LDA run on Mg3GeC2N6 (space group C2/m) finished: calculated band gap = 2.3 eV
EV93 run on AgGaI4 (space group I-4), at p = 3 GPa finished: mean electronic relative permittivity = 4.804, long-wavelength refractive index (mean over directions) = 2.192, birefringence (extraordinary less ordinary index) = 0.027